DFT results

Crystal, Space group, Method, Voigt–Reuss–Hill shear modulus [GPa], Young's modulus (Voigt–Reuss–Hill average) [GPa], Poisson's ratio (Hill), Polycrystalline longitudinal sound velocity [km/s], Polycrystalline shear wave velocity [km/s], Debye temperature from elastic wave velocities [K]
CoNiAl₂, P2₁, MEAM (force field), 53.30, 142.1, 0.333, 6.100, 3.054, 439.9